First-principles data

tin cadmium mercury sulfide SnCdHg₂S₄ in I4̄, No. 82 | r2SCAN | mean electron mass 0.40 m_e